First-principles data

When AlIn$_{3}$N$_{6}$Sc$_{2}$ [P3m1, no. 156] is calculated with PET-OMat-S (machine-learned potential), the shear modulus (Hill average) is 100.5 GPa, the Young's modulus (Hill average) is 254.0 GPa, the elastic constant C11 is 335.9 GPa, the elastic constant C12 is 119.8 GPa, the elastic constant C13 is 86.10 GPa and the elastic constant C33 is 359.6 GPa.

When BaO$_{3}$Zn$_{2}$ [Immm, no. 71] is calculated with r2SCAN, the mean electron effective mass is 0.32 electron masses.

We ran r2SCAN0 on ordered Sn$_{0.125}$Ge$_{0.25}$Si$_{0.625}$ [P-42m, no. 111] (ε_[001] = +2%, uniaxial) and found that its calculated band gap is 1.45 eV.

When NV$_{6}$ [P-31m, no. 162] is calculated with HSE06, the volume is 12.1 Å³ per atom.

When CsGaS2 [R-3m] is calculated with PBEsol, the lowest optical phonon at the zone centre (negative if imaginary) is 57.30 cm⁻¹, the mean electronic relative permittivity is 6.729, the long-wavelength refractive index (mean over directions) is 2.594 and the birefringence (extraordinary less ordinary index) is -0.143.

We ran PET-OMAD-S (machine-learned potential) on CdMg$_{4}$SSe$_{4}$ [I-4m2, no. 119] and found that its shear modulus (Hill average) is 13.44 GPa, its Young's modulus (Hill average) is 36.89 GPa, its elastic constant C11 is 71.28 GPa, its elastic constant C12 is 31.33 GPa, its elastic constant C13 is 42.75 GPa and its elastic constant C33 is 58.42 GPa.

We ran r2SCAN on Al$_{2}$CuRu [Fm-3m, no. 225] and found that its elastic constant C44 is 115.7 GPa and its Poisson's ratio (Hill average) is 0.345.

We ran LDA on SnCO2Cl [C2/m] and found that its mean electronic relative permittivity is 3.973 and its long-wavelength refractive index (mean over directions) is 1.993.

When LaZrAs2 [R-3m] is calculated with r2SCAN+rVV10, the resistivity times mean free path, ρλ (in the basal plane) is 17.00 10⁻¹⁶ Ω m² and the resistivity times mean free path, ρλ (along c) is 18.67 10⁻¹⁶ Ω m².

We ran r2SCAN on Ag$_{2}$LaMg$_{2}$ [I4/mmm, no. 139] and found that its calculated band gap is 0.00 eV.

When Al$_{2}$AsBP$_{2}$ [P3m1, no. 156] (biaxially strained by -1.5% in the (10-10) plane) is calculated with r2SCAN, the calculated smallest direct gap is 1.455 eV.

When Ga$_{2}$In [I4$_{1}$/amd, no. 141] is calculated with PBEsol, the density of states within about 0.4 eV of the Fermi level is 0.426 states/eV per atom.

We ran r2SCAN on CuTe$_{2}$ [Pnnm, no. 58] and found that its density is 7.039 g/cm³, its mean distance to the nearest neighbour is 2.745 Å, its lattice constant a is 5.543 Å, its lattice constant b is 6.720 Å, its lattice constant c is 4.038 Å and its mean distance from the Te site to its first shell of neighbours is 2.745 Å.

When Ga$_{3}$InSTe$_{3}$ [P3m1, no. 156] (biaxially strained by +1% in the (0001) plane) is calculated with SCAN+rVV10 (remark: doubtful: the cell isn't fully relaxed), the volume is 29.8 Å³ per atom.

We ran r2SCAN+SOC on Be$_{2}$CdS$_{3}$SeTe$_{2}$Zn$_{3}$ [P1, no. 1] and found that its energy of mixing from Be2Zn3CdSe4Te2 and Be2Zn3CdS4Te2 in the P1 structure is 9.872 meV/atom.

When Al$_{7}$As$_{5}$Sb$_{2}$ [I-4m2, no. 119] is calculated with PBEsol, the elastic constant C13 is 49.69 GPa, the elastic constant C33 is 96.97 GPa, the elastic constant C44 is 45.51 GPa, the Poisson's ratio (Hill average) is 0.271, the Vickers hardness (empirical estimate) is 5.393 GPa and the longitudinal speed of sound in a polycrystal is 5.396 km/s.

When ordered CdS$_{0.2}$Te$_{0.8}$ [I-4, no. 82] (sheared by +2.25% between the [001] and [110] axes) is calculated with r2SCAN, the energy relative to the unstrained cell is 1.084 meV/atom and the shear stress is 0.468 GPa.

When Ir$_{5}$Re [Cmmm, no. 65] is calculated with HSEsol, the density of states within about 0.2 eV of the Fermi level is 0.561 states/eV per atom, the shear modulus (Hill average) is 268.9 GPa, the Young's modulus (Hill average) is 665.0 GPa, the Poisson's ratio (Hill average) is 0.237, the longitudinal speed of sound in a polycrystal is 5.823 km/s and the transverse speed of sound in a polycrystal is 3.420 km/s.

We ran r2SCAN on ordered CdS$_{0.25}$Se$_{0.75}$ [P-4m2, no. 115] and found that its formation energy is -0.77 eV per atom.

When Cu$_{2}$Ga$_{2}$Zr [I4/mmm, no. 139] is calculated with PBEsol, the elastic constant C33 is 188.5 GPa, the elastic constant C44 is 62.15 GPa, the Poisson's ratio (Hill average) is 0.342, the longitudinal speed of sound in a polycrystal is 5.016 km/s, the transverse speed of sound in a polycrystal is 2.461 km/s and the elastic Debye temperature is 332.8 K.

We ran MN12-L on MgO$_{4}$Se [Pmn2$_{1}$, no. 31] and found that its hole mass (harmonic mean over directions) is 2.453 m_e.

When AlBGaP$_{3}$ [P3m1, no. 156] (P = 16 GPa) is calculated with PBEsol, the lowest optical phonon at the zone centre (negative if imaginary) is 55.92 cm⁻¹, the mean lattice thermal conductivity at 300 K is 24.14 W/(m K), the lattice thermal conductivity across the c axis at 300 K is 30.14 W/(m K), the lattice thermal conductivity along the c axis at 300 K is 12.13 W/(m K) and the mean lattice thermal conductivity at 300 K with a single isotope of each element is 24.68 W/(m K).

When LuSeO3F [P21/m] (on the lattice of InSeO3F) is calculated with HISS, the calculated band gap is 5.85 eV.

When Au$_{2}$Pt [P-3m1, no. 164] is calculated with HISS, the volume is 16.5 Å³ per atom.